ordered Sc0.5Al0.5N (Pmmn), under uniaxial strain of +3% in the [100] direction, other dimensions fixed by r2SCAN => energy relative to the unstrained cell 13.63 meV/atom, uniaxial stress, positive in tension 14.61 GPa
ZrS2 (zirconium disulphide) (R-3m), -3% (0001) biaxial strain by rev-vdW-DF2 => energy relative to the unstrained cell 21.45 meV/atom, mean in-plane stress, positive in tension -5.072 GPa
Ba2SrLa3Ca6 (I4mm), +3% biaxial strain in the (110) plane by CHGNet 0.3.0 (machine-learned potential) => energy relative to the unstrained cell 3.559 meV/atom, mean in-plane stress, positive in tension 0.459 GPa
ScInSb2S6 (R3m), -1.5% (0001) biaxial strain by r2SCAN+rVV10 => energy relative to the unstrained cell 4.431 meV/atom, mean in-plane stress, positive in tension -2.076 GPa
Ca3SeC3 (Cmmm), uniaxial strain ∥ [010]: +0.5% by PBEsol => energy relative to the unstrained cell 0.230 meV/atom, uniaxial stress, positive in tension 0.793 GPa
BeCu2BrCl3 (Cm), -1.6% (010) biaxial strain by PET-OMat-S (machine-learned potential) => energy relative to the unstrained cell 1.807 meV/atom, mean in-plane stress, positive in tension -0.825 GPa
MgSO4 (I-4), +1% uniaxial strain along [001], other dimensions held by r2SCAN => energy relative to the unstrained cell -0.108 meV/atom, uniaxial stress, positive in tension 0.261 GPa
LiSrP (P-6m2), +1.2% biaxial strain in the (11-20) plane by r2SCAN => energy relative to the unstrained cell 2.155 meV/atom, mean in-plane stress, positive in tension 1.242 GPa
GaBP2 (P3m1), +1.5% (0001) biaxial strain by LDA => energy relative to the unstrained cell 5.575 meV/atom, mean in-plane stress, positive in tension 3.802 GPa
Cu2InGaTe4 (I-42m), +0.5% (001) biaxial strain by PBEsol => energy relative to the unstrained cell 0.262 meV/atom, mean in-plane stress, positive in tension 0.300 GPa
ordered Sn0.25Si0.25Ge0.5 (R3m), -1.5% (0001) biaxial strain by SevenNet-l3i5 (machine-learned potential) => energy relative to the unstrained cell 4.117 meV/atom, mean in-plane stress, positive in tension -1.769 GPa
CdIn4P4Se (R3m), [1-100], [11-20] shear strain component = +3.6% by PBEsol => energy relative to the unstrained cell 3.341 meV/atom, shear stress 1.148 GPa
WOCl4 (tungsten tetrachloride oxide) (I4), -0.5% (001) biaxial strain by LDA => energy relative to the unstrained cell 0.147 meV/atom, mean in-plane stress, positive in tension -0.193 GPa
Al2InP3 (P6322), -3.6% (10-10) biaxial strain by PET-OMAD-S (machine-learned potential) => energy relative to the unstrained cell 21.92 meV/atom, mean in-plane stress, positive in tension -5.899 GPa
ordered Ba0.25Sr0.75O (Pm-3m), -1% (001) biaxial strain by PBEsol => energy relative to the unstrained cell 2.395 meV/atom, mean in-plane stress, positive in tension -2.017 GPa
InAlPAs (R3m), +1% biaxial strain in (0001), no Poisson relaxation by MS2 => energy relative to the unstrained cell 2.632 meV/atom, mean in-plane stress, positive in tension 1.721 GPa
ordered CdS0.5Se0.5 (R3m), -3% (0001) biaxial strain by PBEsol => energy relative to the unstrained cell 13.98 meV/atom, mean in-plane stress, positive in tension -2.816 GPa
cubic potassium metatantalate, +1.5% biaxial strain in (110), no Poisson relaxation by PBEsol => energy relative to the unstrained cell 7.888 meV/atom, mean in-plane stress, positive in tension 6.785 GPa
D019 Fe3Sn (P63/mmc), uniaxial strain ∥ [1-100]: +0.5% by PET-OMat-S (machine-learned potential) => energy relative to the unstrained cell 0.159 meV/atom, uniaxial stress, positive in tension 0.767 GPa
AgZnPO4 (silver zinc phosphate) (I-4), -1.6% (001) biaxial strain by PBEsol+U => energy relative to the unstrained cell 1.166 meV/atom, mean in-plane stress, positive in tension -0.814 GPa
ZrAuIn (F-43m), -2.25% biaxial strain in the (111) plane by vdW-DF3-opt2 => energy relative to the unstrained cell 15.79 meV/atom, mean in-plane stress, positive in tension -5.075 GPa
As2SSe2 (R-3m), +1.5% biaxial strain in the (0001) plane by vdW-DF-cx => energy relative to the unstrained cell 3.707 meV/atom, mean in-plane stress, positive in tension 1.765 GPa
MgCoGe (P4/nmm), +0.75% (001) biaxial strain by PET-OMAD-S (machine-learned potential) => energy relative to the unstrained cell 0.955 meV/atom, mean in-plane stress, positive in tension 1.359 GPa
NbW4Mo (C2/m), under uniaxial strain of +3% in the [010] direction, other dimensions fixed by MACE-MPA-0 (machine-learned potential) => energy relative to the unstrained cell 20.39 meV/atom, uniaxial stress, positive in tension 12.69 GPa